First-principles data

HSE run on rhombohedral AlLaO₃ [R3̄c, no. 167], Feᵢ finished: nearest-neighbour distance d_NN of Fe (neighbour: O), charge +3 = 1.79 Å, nearest-neighbour distance d_NN of Fe (neighbour: O), charge +2 = 1.85 Å, nearest-neighbour distance d_NN of Fe (neighbour: O), charge +1 = 1.91 Å, nearest-neighbour distance d_NN of Fe (neighbour: O), charge 0 = 1.98 Å
PBEsol on rescaled r2SCAN geometries run on tetragonal Ti₂N [P4₂/mnm, no. 136], I bound to the Ti vacancy, I adjacent to 8 Ti and 2 N, with off-site displacement of host N (remark: not checked against measurements; the lowest interstitial has a host atom off its site, which may take a high barrier to reach; in the undisturbed crystal it would dissolve less, bind to vacancies more strongly and perhaps move faster; the small cell strains the interstitial, raising its energy) finished: interstitial I–vacancy binding energy without zero-point correction (positive = attractive) = 5.57 eV, vacancy trap binding energy for the iodine interstitial (attraction positive, r2SCAN ZPVE included) = 5.58 eV